{"compound": "Rb2PuCl6", "space_group": "Cmc21", "method": "r2SCAN+U", "magnitude of m_s(Pu) with SOC [μ_B]": 3.67, "total spin moment M_spin with spin–orbit coupling (SOC) [μB per formula unit]": 3.86}
{"compound": "rhombohedral CsBiIn2Br6 (cesium bismuth indium bromide)", "space_group": "R3", "method": "r2SCAN with spin–orbit coupling", "E_g (r2SCAN+SOC) [eV]": 1.04}